First-principles data

Task: estimate the GGA-PBE result for an atomically thin sheet of Hf2TiS6 (+1.5% in-plane biaxial strain).
Answer: total energy per atom referenced to zero strain 4.962 meV per atom and mean normal membrane stress (tension positive) 1.399 N/m